## HgNa<sub>2</sub>Se<sub>4</sub>Sn in I-42m
HLE16 results
relative permittivity ε<sub>r</sub> (electronic contribution, averaged over directions): 6.035
orientationally averaged refractive index in the long-wavelength limit: 2.457

## PtSiTi in P-62m
PET-OMat-S (machine-learned potential) results
remark: without LO-TO splitting
highest-frequency Γ mode without LO–TO splitting: 398 cm-1